Crystal  Space group  Case  observed  Method  Remark  Enthalpy of formation [eV per atom]
rhombohedral Ag3AsS3Te  R3m, rhombohedral  -  -  PET-MAD-S 1.6 (machine-learned potential)  doubtful: it relaxed to a cell whose proportions differ from the given one's by over 8%  0.00
SrPd2CdAl  I-4m2  -  -  DFT-LDA  -  -0.56
GaAl4N2P3  I-4m2  -  -  MACE-MPA-0 (machine-learned potential)  -  -0.72
orthorhombic BiCa2CdP  Cmc2_1, orthorhombic  -  -  r2SCAN meta-GGA  -  -0.91
pyrochlore Lu2O7Os2  -  -  -  MACE-MPA-0 (machine-learned potential)  -  -2.29
orthorhombic Al2Co2Ga2Mn  F222, orthorhombic  -  -  DFT (PBEsol)  -  -0.35
orthorhombic CuMo  Pmma, orthorhombic  -  -  DFT-LDA  doubtful: it includes the strain energy of another functional's geometry  0.24
rhombohedral F6InIr  R-3m, rhombohedral  -  -  optPBE-vdW  doubtful: it relaxed to a cell whose proportions differ from the given one's by over 8%  -1.82
rhombohedral Ge4NiPd2  R-3m, rhombohedral  -  -  DFT (PBEsol)  -  -0.29
rhombohedral ordered InAs0.2Sb0.8  R3m, rhombohedral  -  -  r2SCAN+rVV10  doubtful: it includes the strain energy of another functional's geometry  -0.22
monoclinic F4KSb  C2, monoclinic  -  -  HSE06 hybrid DFT  doubtful: it includes the strain energy of another functional's geometry  -2.60
tetragonal Br4ClInTl2  I4mm, tetragonal  -  -  PET-OMat-S (machine-learned potential)  doubtful: it relaxed to a cell whose proportions differ from the given one's by over 8%  -1.04
trigonal Bi3O9RuSc2  P-3m1, trigonal  -  -  r2SCAN meta-GGA  -  -1.83
tetragonal AsCsNa2Se4  I-42m, tetragonal  -  -  DFT (PBEsol)  -  -0.71
tetragonal O2PbZn  P4mm, tetragonal  -  -  DFT-LDA  -  -1.22
trigonal C4Mo2NbSi  P3m1, trigonal  P3m1 ordering, 10% unlike pairs  -  HSE06 hybrid DFT  doubtful: it includes the strain energy of another functional's geometry  0.31
rhombohedral AgI6MnSnTl  R3, rhombohedral  -  -  r2SCAN meta-GGA  -  -0.70
tetragonal AuCoTi2  P4/mmm, tetragonal  -  -  DFT (PBEsol)  doubtful: it relaxed to a cell whose proportions differ from the given one's by over 8%  -0.39
monoclinic Nb2Se6Sn  C2/m, monoclinic  -  -  rVV10  -  -0.60
orthorhombic HfMo2Si4Zr3  Imma, orthorhombic  -  -  HSE06 hybrid DFT  doubtful: it includes the strain energy of another functional's geometry  -0.88
trigonal AuIn2Pd  P-3m1, trigonal  -  -  RPA@r2SCAN  -  -0.38
cubic SnTe  F-43m, cubic  -  SnTe (Fm-3m): formation enthalpy -0.3144 eV/atom  DFT (PBEsol)  -  0.06
orthorhombic AsGa4Te3  Cmmm, orthorhombic  -  -  OFR2  doubtful: it includes the strain energy of another functional's geometry  -0.18
monoclinic Cu2Mg2Si3  C2/m, monoclinic  -  -  PET-OMat-S (machine-learned potential)  -  0.00
Hf2Pd3Au4  C2/m  -  -  PET-MAD-S 1.6 (machine-learned potential)  -  -0.62
tetragonal CrCs2F2I4  I4/mmm, tetragonal  -  -  BEEF-vdW  -  -1.64
monoclinic CdO6Ta2  C2/m, monoclinic  -  -  r2SCAN meta-GGA  -  -2.74
hexagonal AlSb2Sc  P6_3mc, hexagonal  -  -  r2SCAN+D3(BJ)  -  -0.44
monoclinic AsGeLa4Te2  P2/m, monoclinic  -  -  r2SCAN+rVV10  -  -1.72
cubic Na4NbO12Ta3  Im-3m, cubic  -  -  DFT (PBEsol)  -  -2.67
GaS2  P-1  -  -  rev-vdW-DF2  -  -0.56
RuFe2ZnC  P4/mmm  -  -  WC  -  0.02